DFT results

Cerium at the boron position (Ce(B)) in hexagonal BN was studied in DD-RSH-CAM (remark: less sure for a partly filled d or f shell; not checked against measurements), where its (+1/0) defect level above the top of the valence band equals 2.69 eV, its (+1/0) defect level below the bottom of the conduction band equals 4.04 eV, its (0/−1) defect level above the top of the valence band equals 5.74 eV, its (0/−1) defect level below the bottom of the conduction band equals 0.99 eV, its (−1/−2) defect level above the top of the valence band equals 6.34 eV and its (−1/−2) defect level below the bottom of the conduction band equals 0.39 eV.